Simulation summary

ordered CdTe0.875Se0.125 in F-43m by r²SCAN+rVV10 => Cd–Se nearest-neighbor distance 2.69 Å, Cd–Te nearest-neighbor distance 2.81 Å
Pt2CrSe6 in C2/m by r²SCAN+rVV10 => Pt–Se nearest-neighbor distance 2.50 Å, Cr–Se nearest-neighbor distance 2.52 Å
Ag3PS4 in Pmn21 by r²SCAN => P–S nearest-neighbor distance 2.05 Å, Ag–S nearest-neighbor distance 2.52 Å
AuPS2 in Pm by r²SCAN+rVV10 => P–S nearest-neighbor distance 2.00 Å, Au–P nearest-neighbor distance 2.26 Å
SrZnAsF in P4/nmm by r²SCAN => Sr–F nearest-neighbor distance 2.48 Å, Zn–As nearest-neighbor distance 2.56 Å
PaS2I in Pmmn by r²SCAN+rVV10 => Pa–S nearest-neighbor distance 2.71 Å, Pa–I nearest-neighbor distance 2.91 Å
β′-NbRu by r²SCAN => Nb–Ru nearest-neighbor distance 2.74 Å
ordered Hg0.5Cd0.5Se0.5S0.5 in R3m by r²SCAN+rVV10 => Hg–S nearest-neighbor distance 2.55 Å, Cd–S nearest-neighbor distance 2.56 Å, Hg–Se nearest-neighbor distance 2.64 Å
Ti8CN4 in R-3m by r²SCAN => Ti–N nearest-neighbor distance 2.07 Å, Ti–C nearest-neighbor distance 2.12 Å
orthorhombic BiVO4 by r²SCAN => V–O nearest-neighbor distance 1.67 Å, Bi–O nearest-neighbor distance 2.34 Å
PuSBr in Pmmn by r²SCAN+rVV10 => Pu–S nearest-neighbor distance 2.79 Å, Pu–Br nearest-neighbor distance 2.89 Å
beta-NiB4O7 by r²SCAN+U => B–O nearest-neighbor distance 1.44 Å, Ni–O nearest-neighbor distance 2.01 Å
ZnS2O6Cl2 in P-3 by r²SCAN+rVV10 => S–O nearest-neighbor distance 1.45 Å, S–Cl nearest-neighbor distance 2.03 Å, Zn–O nearest-neighbor distance 2.07 Å
chalcopyrite AgAlSe2 in I-42d by r²SCAN => Al–Se nearest-neighbor distance 2.40 Å, Ag–Se nearest-neighbor distance 2.66 Å
Ba3MnN3 in P6_3/m by r²SCAN => Mn–N nearest-neighbor distance 1.71 Å, Ba–N nearest-neighbor distance 2.81 Å
γ-Na2B4O7 by r²SCAN => B–O nearest-neighbor distance 1.34 Å, Na–O nearest-neighbor distance 2.26 Å